According to sX-LDA, GaAl3As4 (space group P-4m2) has a calculated E_g^dir of 1.804 eV. Experimentally, Ga0.25Al0.75As (alloy, F-43m) has a smallest direct gap of 2.42 eV (300 K, Schottky barrier photoresponse).
At the HSE06+D3 level, Ne (space group Pm-3n) shows a calculated E_g^dir of 14.42 eV. When Ne (fcc, Fm-3m) is measured, the band gap is 21.7 eV.
At the B1WC level, Ag2GeTe2S (space group Cmc21, #36) shows a calculated E_g^dir of 0.955 eV.
At the hybrid DFT (HSE06) level, CdB2SiO6 (space group R-3, #148) shows a calculated E_g^dir of 6.442 eV.
According to hybrid DFT (HSE06), hexagonal Mg3BN3 (+1.5% equibiaxial strain in (0001), other strain components zero) has a calculated E_g^dir of 2.462 eV, an E_strain of 4.218 meV/atom and an average in-plane normal stress (+ tensile, − compressive) of 3.510 GPa.
At the hybrid DFT (HSE06) level, Ru4Al3In9 (space group P1, #1) (+2.4% equibiaxial strain in (001), other strain components zero) shows a calculated E_g^dir of 0.946 eV.
At the hybrid DFT (HSE06) level, InAl3Ga2N6 (space group Cm) shows a calculated E_g^dir of 3.726 eV.
According to hybrid DFT (HSE06), Rb3AuCl2 (space group I4/mmm, #139) has a calculated E_g^dir of 3.445 eV.
According to LC-ωPBE+SOC, CaWSe4 (space group I41/a, #88) has a calculated E_g^dir of 5.538 eV.
At the hybrid DFT (HSE06) level, Cs2CaMgSb2 (space group P-4m2, #115) (with the lattice vectors of Cs2CaMgBi2) shows a calculated E_g^dir of 1.700 eV.
At the DFT (r2SCAN) level, ZnCd2S3 (space group P-3m1) shows a calculated E_g^dir of 1.130 eV.
According to DFT (r2SCAN), InGaCdO4 (space group R3m, #160) has a calculated E_g^dir of 1.178 eV.